Formula & Symmetry & System & Functional & Remark & Ag 3d core-level shift with respect to Ag_Zn in the -1 charge state [eV] \\
\hline
zinc-blende ZnS & #216 & Ag–Al defect pair (AgZn–AlZn), charge 0, atom: Ag with 4 S at 2.48 to 2.51 Å, part of the defect & PBEsol ΔSCF on r2SCAN geometries & such values missed their lab check, which had only other elements & 0.45 \\